Simulation summary

Calculations on the (001) face of MoW2Te4 in P-1 with r²SCAN yield a r2SCAN molecular adsorption energy of H2 of -0.48 eV. With r²SCAN, we obtain for Ag2Pt3Hf in P4mm a density ρ of 16.45 g/cm³, a decomposition energy ΔEd (compound minus competing phases) of 105 meV/atom, a cohesive energy (E_coh) of 5.52 eV/atom and a total density of states (TDOS) at EF of 0.13 per eV per atom. Calculations on Pb2Pd5Ge in Pbam with r²SCAN yield a rigidity modulus of 19 GPa and a Young modulus of 53 GPa. With HSE, we obtain for Mg10C9N18Br2 in P-3m1 a theoretical band gap Eg of 3.4 eV. With r²SCAN, we obtain for the (51-2) surface of CuBeGaSe3 in Cm a surface energy σ of 0.5 J/m². Calculations on MgW2N4 in R-3m with r2SCAN+rVV10 yield a volume per atom of 10 Å^3/atom. With r2SCAN+rVV10, we obtain for Sc5Se6S2 in R-3m a B0 of 52 GPa. Calculations on Zn4La6O13 in Cm with r2SCAN+U yield a density ρ of 6.62 g/cm³ and a decomposition energy ΔEd (compound minus competing phases) of 102 meV/atom. Calculations on LaB3C3 clathrate with HSE yield a theoretical band gap Eg of 1.3 eV. Calculations on TiHf2Li6N6 in P-31m with r²SCAN yield a density ρ of 6.17 g/cm³, a decomposition energy ΔEd (compound minus competing phases) of 22 meV/atom and a cohesive energy (E_coh) of 5.01 eV/atom. With RPBE against the same mixture relaxed again, we obtain for Ti2Ni-type CoHf2 (compare: mixture) a RPBE formation energy with respect to the mixture of competing phases of -14 meV/atom. Calculations on rhombohedral BiAlO3 in R3c with r2SCANh yield a theoretical smallest valence-to-conduction band separation at the same k-point of 4.21 eV, a density ρ of 8.53 g/cm³ and a decomposition energy ΔEd (compound minus competing phases) of 59 meV/atom. Measurements on it find a density of 8.201 g/cm³ (perovskite, from unit-cell volume). Calculations on the (11-22) surface of YNi6Ge6 in P6/mmm (slab: large) with learned potential, on a structure that it relaxed and DFT didn't yield a MLIP adsorption energy of H (MLIP-relaxed structure, no DFT relaxation) of -0.16 eV, a MLIP adsorption energy of S (MLIP-relaxed structure, no DFT relaxation) of -1.74 eV and a ΔΔE_ads(H − S) with both relaxation and energies from a machine-learning interatomic potential and no DFT relaxation of 1.58 eV. Calculations on Ru4Si7 in R3 with HSE yield a theoretical band gap Eg of 0.0 eV. With HSE06+D3, we obtain for Al2GeS4 in P31m a total magnetic moment per atom of 0.0 Bohr magnetons per atom. With r²SCAN, we obtain for the (111) surface of LiBa2OsO6 in Fm-3m an electron work function of 3.3 eV. Calculations on AlSiCN in P3m1 with HSE yield a theoretical band gap Eg of 3.4 eV. With r²SCAN, we obtain for the (100) face of Ir3RuKAs4 in Pma2 an electron work function of 2.6 eV. Calculations on YLaTeO6 in P2_12_12_1 with r²SCAN yield a formation enthalpy of -2.8 eV/atom. With HSE06 with spin-orbit coupling, we obtain for Sn3Pb7Au3Pt7Zr4Sc3Th3 in R3m a theoretical band gap Eg of 0.5 eV. Calculations on ThY7N8 in Fm-3m with r²SCAN yield a volume per atom of 15 Å^3/atom. Calculations on the (100) surface of TlGdW2O8 in I-4 with r²SCAN yield a surface energy σ of 0.5 J/m². With r2SCAN+U, we obtain for AuMn5Ag6F36 in P-1 a volume per atom of 13 Å^3/atom. With r²SCAN, we obtain for V2AgKO6 in C2/c a formation enthalpy of -2.2 eV/atom. With the study of adsorption in HSE06 (starting from r2SCAN's structures), we obtain for the (001) face of WBa4O7 in P2_1 (remark: at this coverage) a DFT-HSE06 adsorption energy of atomic hydrogen of 0.22 eV. With r2SCAN+rVV10, we obtain for the (013) face of VCuTl2Te4 in Fddd a surface energy σ of 0.2 J/m². Calculations on the (110) surface of Li6MgO4 in Fd-3m with r²SCAN yield a surface energy σ of 0.9 J/m². Calculations on Ga2Sc2MgO7 in Pm with TASK yield a theoretical energy difference ΔEg between the smallest direct and fundamental band gaps in TASK of 0.00 eV. With r²SCAN, we obtain for HfSiAs in Pnma a volume per atom of 18 Å^3/atom. With GGA-PBEsol, we obtain for Sc3SbO7 in C2221 a density ρ of 4.88 g/cm³ and a decomposition energy ΔEd (compound minus competing phases) of 63 meV/atom. With r2SCAN+U, we obtain for Mg4Fe8(SO4)7(SeO4)F8 in P1 a total magnetic moment per atom of 0.0 Bohr magnetons per atom. Calculations on Ti7C6 in R-3 with r²SCAN yield a formation enthalpy of -1.0 eV/atom.